Calculated properties

* free pair of neutral chromium and rhenium atoms, lowest electronic state found, relative to the separated-atom limit: scalar-relativistic PBE0 (remark: not checked against measurements) pair potential V(r) at r = 0.3 Å 9951.1 eV, pair potential V(r) at r = 0.35 Å 6623.4 eV, pair potential V(r) at r = 0.4 Å 4500.7 eV, pair potential V(r) at r = 0.45 Å 3135.9 eV, pair potential V(r) at r = 0.5 Å 2246.0 eV, pair potential V(r) at r = 0.6 Å 1218.9 eV
* amorphous InGaZnO4 of low density (5.24 g/cm³), O atom (bonded to 1 In and 2 Zn; to 2 In and 2 Zn without the defect; 1.67 Å from the defect) at interstitial H (charge -1; as a hydroxyl; nearest metals Ga at 2.5 Å, Zn at 2.5 Å, In at 2.7 Å, Zn at 3.0 Å and In at 3.1 Å): DFT (r2SCAN) (remark: such values missed their lab check; a learned potential made the glass; it may ionize in a larger cell; metals trap two of the electrons, and in HSE06 such forms are almost never as stable as charge +1; includes a lasting rearrangement of the glass) ¹⁷O QCC (C_Q) 2.52 MHz, quadrupolar asymmetry parameter ηQ 0.37
* fluorinated monoclinic HfO₂(1̄11) surface (18.3 F/nm²), surface Hf atom (bonded to 3 O and 4 F, and to O of the adsorbate; 2.1 Å below the adsorbate-free surface's top heavy atom) beside intact adsorbed hexafluoroacetylacetone (enol), areal coverage of 0.76 per square nanometer: r²SCAN+rVV10 (remark: the surface is metastable, as it has a lower form; a bond of the surface opens) Hf-O bond length (min) 1.95 Å, longest Hf-O bond distance 2.29 Å, Hf-F bond length (min) 2.05 Å, longest Hf-F bond distance 2.43 Å, bond length between surface Hf and adsorbate O 2.29 Å
* bare Co(0001), reaction [C4H7O]* + HfCl4 → Cl* + [C4H7O]HfCl3* at a full inhibitor layer of butanal (bound by butanal → C4H7O* + ½ H2; 6.1 per nm²), less one molecule per cell,, 1.47 nm² cell, gas at 10 Pa: transition-state theory on optB88-vdW//r²SCAN+rVV10 (remark: not checked against measurements; from a constrained structure, not a true saddle; the reference layer relaxed to a lower form; the top may be a constrained point on the way into the layer; with estimated vibrations) Arrhenius activation energy for reaction from the adsorbed state (250 °C) 0.78 eV, log k (base 10, k in s⁻¹) for the surface reaction from the adsorbed state at 250 °C 4.9, base-10 logarithm of the reverse rate coefficient in s⁻¹ at 250 °C -0.9, log10 of the forward rate per site in s⁻¹ at 250 °C, ignoring the reverse reaction -5.5
* the gas-phase ion-pair formation e⁻ + GeFBr2 → GeFBr⁺ + Br⁻ + e⁻: PBE0-D3(BJ)//ωB97X-D3(BJ) (remark: not checked against measurements) thermochemical threshold at 0 K 8.46 eV
* the Cu vacancy on fcc Cu(100), ideal cut: RPBE (remark: not checked against measurements) formation energy, with the bulk as the reference state 0.47 eV
* BCl2 adsorbed on Ni(111): RPBE//rev-vdW-DF2 (remark: the same calculation in rev-vdW-DF2 missed its lab check) formation energy (gas-phase references: HCl, BH₃, H₂) -1.81 eV
* gas-phase reaction TaF4(NHtBu) → TaF4(NH2) + Me2C=CH2: transition-state theory on ωB97M-V//PBE0-D3(BJ) (remark: not checked against measurements) base-10 logarithm of the high-pressure limiting rate constant (in s⁻¹) at 200 °C -10.9, base-10 logarithm of the high-pressure limiting rate constant (in s⁻¹) at 300 °C -6.5, base-10 logarithm of the high-pressure limiting rate constant (in s⁻¹) at 400 °C -3.3
* adsorbate-free W(110), C atom (in C2H5; bonded to 2 H and C, and to 3 W of the surface) of reacted GaEt3 (split into C4H10Ga (on W) and C2H5 (on W)), areal coverage of 0.88 per square nanometer: RPBE ΔSCF on r²SCAN+rVV10 geometries (remark: its lab check passed, but had no case like this; other products may be lower) carbon 1s electron binding energy below the Fermi level after calibration against a single experimental peak 285.03 eV
* reaction RuO4* → RuO3* + O* on Al-terminated RuAl(100) precovered with 2.8 CH3 per nm², cell cross-section 1.07 nm^2: optB88-vdW//rev-vdW-DF2 (remark: the same calculation in rev-vdW-DF2 missed its lab check on clean surfaces' barriers; the barrier may be too high, as the path starts above the reactants' lowest state) ETS − E(gas-phase reactant) -7.14 eV, transition-state energy relative to that on the clean surface, both referenced to the gas phase 0.44 eV
* gaseous MoCl3(NEt2), name: trichloro(diethylamido)molybdenum: B2GP-PLYP-D3(BJ)//ωB97X-D3(BJ) (remark: the singlet is spin-contaminated, so the true gap is probably about twice this) relative electronic energy of the singlet (triplet = 0) 0.30 eV
* the reaction IrO(EtCp)* → IrO* + (EtCp)* on Ir(111): r²SCAN+rVV10//rev-vdW-DF2 (remark: this method puts whole depositions too far uphill) reaction energy with each species adsorbed separately -0.67 eV
* an isolated pair of neutral Nb and Bi atoms, lowest electronic state found, relative to the separate atoms: scalar-relativistic PBE0 (remark: not checked against measurements) pair potential V(r) at r = 0.4 Å 7788.2 eV, pair potential V(r) at r = 0.45 Å 5450.8 eV, pair potential V(r) at r = 0.5 Å 3916.0 eV, pair potential V(r) at r = 0.6 Å 2172.0 eV, pair potential V(r) at r = 0.7 Å 1273.9 eV, pair potential V(r) at r = 0.8 Å 762.4 eV
* reaction Ru(cyclo[CCHCHCHCH])(Cp)* → Ru(Cp)* + cyclo[CCHCHCHCH]* on Ru(0001): harmonic transition-state theory on optB88-vdW//rev-vdW-DF2 (remark: the same calculation in rev-vdW-DF2 missed its lab check on barriers) log10(k1/s⁻¹), forward step, T = 200 °C 5.1, log10(k1/s⁻¹), forward step, T = 300 °C 6.5, log10(k1/s⁻¹), forward step, T = 400 °C 7.5, log10 of the backward rate constant in site⁻¹ s⁻¹ at 300 °C and unit coverages 9.4
* yttrium-doped GaN, rocksalt phase, doping level 50% of cation sites, unstressed, disorder represented by a single Ga₂₄Y₂₄N₄₈ quasirandom cell: DFT (PBEsol) (remark: the same calculation in HSE06 missed its lab check) calculated energy band gap (counting any defect levels) 1.33 eV
* polar orthorhombic (Pca21) ZrO2 with Sc on 6.25% of the cation sites and compensating vacancies on 1.56% of the O sites, (111) film at -2% biaxial strain, one quasi-random Zr30Sc2O63 cell: DFT (LDA) (remark: not checked against measurements) a 5.155 Å, b 4.976 Å, c-axis length 5.019 Å